amorphous In-Zn oxide (In:Zn = 2:1), Zn atom (neighbours O at 1.96, 1.96 and 2.00 Å; H at 1.71 Å; nearest metal Zn at 3.05 Å; 1.71 Å from the defect) at an O vacancy holding two H (charge 0; as two H on metals; the missing O was bonded to 2 In and 2 Zn; nearest metals Zn at 2.1 Å, In at 2.3 Å, In at 2.5 Å, In at 3.0 Å and Zn at 3.3 Å)
functional: LAK ΔSCF on r2SCAN geometries
remark: not checked against measurements; a learned potential made the glass; includes a lasting rearrangement of the glass
Zn 2p core-level binding energy shift relative to the Zn average in the defect-free film: 0.16 eV

4H-CSi, Mg–Al defect pair (MgSi–AlSi), 4H polytype, charge -1, spin 1, on the hexagonal site of Si and the quasi-cubic site of Si, about Cs symmetry, nucleus: Mg with 4 C at 2.06 to 2.15 Å, part of the defect, 2.13 Å from the atom with the most spin
functional: hybrid DFT (HSE06)
C_Q(²⁵Mg): -14.0 MHz
EFG asymmetry parameter η: 0.43
net spin within the atom's Voronoi cell: 0.111 electrons
site-projected net spin of s character (PAW sphere): -0.004 electrons
PAW-sphere p spin population of the atom: 0.037 electrons
d-projected spin magnetization within the atom's PAW sphere: 0.014 electrons

an α-In2Se3-type monolayer of Al2SeTe2 (Se-Al-Te-Al-Te from the bottom), the polar form is the one with its fourfold metal below, in a form with the polarity reversed, on its own relaxed lattice
functional: DFT (PBEsol)
remark: not checked against measurements; rough, as the gap is nearly or fully closed; the gap closes away from the polar form, so it's sensitive to the k-mesh
energy measured from that of the polar configuration: 75.19 meV per 5-atom cell

gaseous GeCl(NMe2)2, name: chlorobis(dimethylamido)germanium
functional: G0W0@ωB97X-D3(BJ)//ωB97X-D3(BJ)
remark: not checked against measurements
E_B of occupied level 13 (numbered from the HOMO, degenerate levels grouped): 14.5 eV
E_B of occupied level 14 (numbered from the HOMO, degenerate levels grouped): 15.2 eV
E_B of occupied level 15 (numbered from the HOMO, degenerate levels grouped): 15.5 eV
E_B of occupied level 16 (numbered from the HOMO, degenerate levels grouped): 15.8 eV
E_B of occupied level 17 (numbered from the HOMO, degenerate levels grouped): 16.1 eV
E_B of occupied level 18 (numbered from the HOMO, degenerate levels grouped): 17.4 eV

periclase (MgO), B–B defect pair (BMg–BMg), charge +2, Ci symmetry, local vibrational mode: the 5th highest of 8, mostly of atoms other than the defect's B and B
functional: DFT (r2SCAN)
proportion of the vibrational mode's kinetic energy carried by one atom of the defect's boron pair: 0.03
fraction of the mode's kinetic energy on the other of the two defect B atoms: 0.03

a 6-atom Mo cluster on bare α-MoO3(010), unreacted with the surface
functional: DFT (PBEsol)
remark: the same calculation in r2SCAN+rVV10 missed its lab check; an atom lies within the surface; a larger cell may hold a lower, longer shape
flat-lying to heaped or upright conversion energy: -0.58 eV

amorphous InGaZnO4 (a-InGaZnO4), O atom (bonded to 1 In, 1 Ga and 2 Zn; 2.75 Å from the defect) at an O vacancy with one H 2.1 Å away (charge -1; as H on metal; the missing O was bonded to 1 Ga and 2 Zn; the metals nearest to the vacant site are Zn at 1.4 Å, Ga at 1.6 Å, Zn at 2.8 Å, Zn at 3.4 Å and Zn at 3.6 Å)
functional: DFT (r2SCAN)
remark: not checked against measurements; a learned potential made the glass; metals trap two of the electrons, and in HSE06 such forms are almost never as stable as charge +1; without the cell's charged background, about 0.2 eV higher per unit of positive charge; with the core hole its sign may differ
initial-state O 1s core-level shift (CLS) from the mean O binding energy in the defect-free film: 0.33 eV
initial-state O 1s core-level binding energy shift relative to the same atom in the defect-free structure: -0.21 eV

InGaZnO4 in the R3m structure with 11.1% B occupancy of the In positions (dopant density 1.4×10²¹ cm⁻³), crystal with Ga and Zn in separate layers, periodic array of neutral dopants, at the undoped r2SCAN lattice, site symmetry m, no spin-orbit coupling
functional: HSE06 on r2SCAN geometries
remark: not checked against measurements; another form is close in energy, and other methods may prefer it
dopant scattering strength for electrons 1.51 eV from the band edge at scattering vector 0.73 Å⁻¹, as rms matrix element times cell volume: 89 eV Å³